First-principles data

## Cd3Ir on amorphous Al2O3
r2SCAN results
remark: a learned potential made the glass; this method failed a lab check: effective work function on HfO₂
effective workfunction Φ_eff: 3.857 eV